Computed values

Calculations on Ta substituting for Ru in Ca2Ru2O7 (space group I41/amd) (1 in 8) with r2SCAN+SOC (remark: doubtful: it includes the strain energy of another functional's geometry) yield a substitution energy E<sub>sub</sub> of -7.17 eV. Calculations on an Ag dopant on a Pd site (Ag<sub>Pd</sub>) (10-fold site) in ordered PdGe<sub>0.5</sub>Si<sub>0.5</sub> (space group P4mm, No. 99) (substituted fraction x = 1/16) with vdW-DF3-opt1 (remark: doubtful: it includes the strain energy of another functional's geometry) yield a substitution energy E<sub>sub</sub> of 1.76 eV. Calculations on a Mo dopant on a Fe site (Mo<sub>Fe</sub>) in Pt<sub>2</sub>FeTa (space group P4/mmm, No. 123) (substituted fraction x = 1/8) with OFR2 (remark: doubtful: it includes the strain energy of another functional's geometry) yield a substitution energy E<sub>sub</sub> of -0.27 eV. With DFT (LDA), we obtain for a Tl dopant on an In site (Tl<sub>In</sub>) in SnInZr<sub>2</sub> (space group P4/mmm, No. 123) (substituted fraction x = 1/8) (remark: doubtful: it includes the strain energy of another functional's geometry) a substitution energy E<sub>sub</sub> of 0.43 eV. With mBEEF, we obtain for a S dopant on a Te site (S<sub>Te</sub>) in B3 beryllium telluride (substituted fraction x = 1/27) (remark: doubtful: it includes the strain energy of another functional's geometry) a substitution energy E<sub>sub</sub> of -0.74 eV. Calculations on a N dopant on an O site (N<sub>O</sub>) in Zr<sub>2</sub>O (space group P-3m1, No. 164) (substituted fraction x = 1/9) with DFT-HSE06 yield a substitution energy E<sub>sub</sub> of 1.41 eV. With DFT-PBEsol, we obtain for Ge substituting for Sb in Sc4CuC2Sb (space group P-6m2) (1 in 4) a substitution energy E<sub>sub</sub> of 0.23 eV. With DFT-PBEsol, we obtain for a Ti dopant on a Co site (Ti<sub>Co</sub>) in full-Heusler AlFeCo<sub>2</sub> (substituted fraction x = 1/16) (remark: doubtful) a substitution energy E<sub>sub</sub> of 0.76 eV. Calculations on an Al dopant on a Mg site (Al<sub>Mg</sub>) in MgBaSiS<sub>4</sub> (space group P2<sub>1</sub>/m, No. 11) (substituted fraction x = 1/4) with DFT-HSE06 yield a substitution energy E<sub>sub</sub> of 2.48 eV. Calculations on P substituting for N in Ti3ZnN (space group Cmcm) (1 in 6) with DFT-HSE06 yield a substitution energy E<sub>sub</sub> of 2.40 eV. With DFT-PBEsol, we obtain for a Hf dopant on a U site (Hf<sub>U</sub>) in Cu<sub>2</sub>UGe<sub>2</sub> (space group I4/mmm, No. 139) (substituted fraction x = 1/5) a substitution energy E<sub>sub</sub> of -0.32 eV. Calculations on B substituting for C in Hf2CN (space group R3m) (1 in 7) with DFT-r2SCAN yield a substitution energy E<sub>sub</sub> of 1.55 eV. With r2SCAN+SOC, we obtain for a Pd dopant on a Rh site (Pd<sub>Rh</sub>) in CuRh<sub>2</sub>Si (space group Fm-3m, No. 225) (substituted fraction x = 1/16) (remark: doubtful: it includes the strain energy of another functional's geometry) a substitution energy E<sub>sub</sub> of 0.20 eV. Calculations on a Sn dopant on an As site (Sn<sub>As</sub>) in Cu<sub>3</sub>AsS<sub>2</sub>Se<sub>2</sub> (space group Fmm2, No. 42) (substituted fraction x = 1/4) with DFT (LDA) (remark: doubtful: it includes the strain energy of another functional's geometry) yield a substitution energy E<sub>sub</sub> of -1.16 eV. With DFT-PBEsol, we obtain for a Ga dopant on an Au site (Ga<sub>Au</sub>) in CuAu<sub>2</sub> (space group I4/mmm, No. 139) (substituted fraction x = 1/18) a substitution energy E<sub>sub</sub> of -0.26 eV. With DFT-r2SCAN, we obtain for Re substituting for Mn in MnFe4B2P (space group Fmmm) (1 in 4) (remark: doubtful) a substitution energy E<sub>sub</sub> of 1.36 eV. With DFT-HSE06, we obtain for Cd substituting for Sc in ScBiO4 (space group Cmmm) (1 in 4) a substitution energy E<sub>sub</sub> of 9.35 eV. Calculations on an Ir dopant on a Rh site (Ir<sub>Rh</sub>) in BiInRh (space group F-43m, No. 216) (substituted fraction x = 1/8) with DFT (LDA) (remark: doubtful: it includes the strain energy of another functional's geometry) yield a substitution energy E<sub>sub</sub> of 0.50 eV. With DFT-HSE06, we obtain for a Ta dopant on a Nb site (Ta<sub>Nb</sub>) (site 2 of 2) in Mo<sub>3</sub>Nb<sub>2</sub>HfN<sub>6</sub> (space group P312, No. 149) (substituted fraction x = 1/6) (remark: doubtful: it includes the strain energy of another functional's geometry) a substitution energy E<sub>sub</sub> of 0.08 eV. With DFT-PBEsol, we obtain for In substituting for Ga (9-fold site) in MnGa5 (space group I4/mcm) (1 in 20) a substitution energy E<sub>sub</sub> of 0.31 eV. Calculations on a Ta dopant on an Y site (Ta<sub>Y</sub>) in YB<sub>2</sub>C<sub>2</sub> (space group I4/mcm, No. 140) (substituted fraction x = 1/8) with BEEF-vdW yield a substitution energy E<sub>sub</sub> of 3.73 eV. With optB88-vdW, we obtain for Lu substituting for Ba (site 1 of 2) in BaTiO3 (space group C2221) (1 in 6) (remark: doubtful: it includes the strain energy of another functional's geometry) a substitution energy E<sub>sub</sub> of 1.28 eV. Calculations on a Ge dopant on a Si site (Ge<sub>Si</sub>) in ZnLaSi (space group P6<sub>3</sub>/mmc, No. 194) (substituted fraction x = 1/12) with DFT-r2SCAN yield a substitution energy E<sub>sub</sub> of -0.23 eV. Calculations on Sn substituting for B in CuBS2 (space group I-42d) (1 in 8) with PBEsol+D3(BJ) (remark: doubtful: it includes the strain energy of another functional's geometry) yield a substitution energy E<sub>sub</sub> of 2.40 eV.